Calculated properties

With r2SCAN meta-GGA, we obtain for a Pt_Si center in diamond cubic Si (space group Fd-3m, cubic) (charge state q = 0) (remark: rough, as its electronic state depends on the k-points) a Pt displacement from the ideal lattice site of 0.18 Å.